Computed values

TiNbCN (space group Pmm2, no. 25)
functional: MACE-MPA-0 (machine-learned potential)
remark: without LO-TO splitting
highest zone-center phonon: 531 cm-1

alpha-GeTe, external pressure of 4.5 GPa
functional: DFT-PBEsol
change in volume: -7.659 %